Relaxed structures from a DFT study of the reaction Pt(CH3)3(Cp)* → Pt(CH3)3* + (Cp)* on Si-terminated PtSi(011) (axes b < a < c) precovered with 5.7 I per nm²

They can include metastable forms and reference structures, such as a clean host or a free molecule. Learned potentials proposed many of the starting structures, and made any amorphous part.

A slab (I9Pt48Si48), relaxed in rev-vdW-DF2 with the first 48 atoms held:
105
Lattice="13.2958 0 0 -5.9615 11.8844 0 0 0 27.5" pbc="T T F"
Si 6.135 1.099 6
Si 12.101 1.52 6
Si 1.321 4.07 6
Si 7.286 4.491 6
Si -3.494 7.041 6
Si 2.472 7.462 6
Si 4.988 10.012 6
Si -2.342 10.433 6
Pt 3.877 0.831 6.859
Pt 8.06 2.352 6.859
Pt -0.938 3.802 6.859
Pt 3.245 5.323 6.859
Pt 7.544 6.773 6.859
Pt -1.569 8.294 6.859
Pt 2.729 9.744 6.859
Pt 6.912 11.265 6.859
Pt 10.164 0.376 7.21
Pt 1.167 1.826 7.21
Pt 5.35 3.347 7.21
Pt 9.648 4.797 7.21
Pt 0.535 6.318 7.21
Pt 4.834 7.768 7.21
Pt -4.279 9.289 7.21
Pt 0.019 10.739 7.21
Si 7.906 0.108 8.069
Si 10.422 2.658 8.069
Si 3.091 3.079 8.069
Si 5.607 5.629 8.069
Si -1.723 6.051 8.069
Si 0.793 8.601 8.069
Si 6.758 9.022 8.069
Si -4.021 11.572 8.069
Si 4.608 0.151 9.099
Si 7.124 2.701 9.099
Si -0.206 3.122 9.099
Si 2.31 5.672 9.099
Si 8.275 6.093 9.099
Si -2.505 8.643 9.099
Si 3.461 9.065 9.099
Si 5.977 11.615 9.099
Pt 0.567 0.984 9.958
Pt 4.866 2.433 9.958
Pt 9.049 3.955 9.958
Pt 0.051 5.405 9.958
Pt 4.234 6.926 9.958
Pt 8.533 8.376 9.958
Pt -0.58 9.897 9.958
Pt 3.719 11.347 9.958
Pt -2.692 6.413 10.248
Pt 6.953 0.465 10.283
Pt 11.169 1.961 10.296
Pt 2.14 3.456 10.27
Pt 6.354 4.932 10.282
Pt 1.543 7.926 10.281
Pt 5.805 9.366 10.31
Pt -3.264 10.878 10.27
Si 2.858 1.304 11.079
Si 8.93 1.641 11.126
Si -1.957 4.276 11.111
Si 4.121 4.631 11.137
Si 6.522 7.225 11.122
Si -0.7 7.581 11.091
Si 7.797 10.558 11.093
Si 1.712 10.222 11.15
Si 5.519 1.616 12.245
Si 8.028 4.193 12.246
Si 3.2 7.203 12.227
Si 4.399 10.526 12.225
Si -0.452 1.226 12.265
Si 0.712 4.644 12.269
Si 9.201 7.595 12.29
Si -1.624 10.14 12.284
Pt 1.528 2.441 13.023
Pt 5.653 3.883 12.995
Pt 10.034 5.372 12.998
Pt 0.347 11.28 13.003
Pt 10.534 0.93 13.114
Pt 0.892 6.94 13.07
Pt -3.944 9.905 13.066
Pt 3.546 0.454 13.183
Pt 7.871 1.96 13.211
Pt -1.197 3.402 13.192
Pt 3.004 4.936 13.232
Pt 7.277 6.41 13.196
Pt -1.795 7.837 13.169
Pt 5.167 8.319 13.167
Pt 6.689 10.822 13.177
Pt 2.475 9.402 13.28
Si 1.278 0.213 14.108
Si 3.749 2.764 14.109
Si 9.857 3.134 14.114
Si 0.181 9.081 14.112
Si -0.986 5.681 14.162
Si 7.47 8.689 14.151
Si 4.496 6.403 14.47
Si 3.178 11.4 14.491
I 7.142 0.779 15.681
I 6.546 5.215 15.655
I 0.506 0.74 16.394
I 3.117 6.847 16.522
I 8.168 8.578 16.532
I -0.61 9.16 16.466
I 4.01 2.478 16.577
I 9.86 3.521 16.583
I 4.363 10.704 16.576
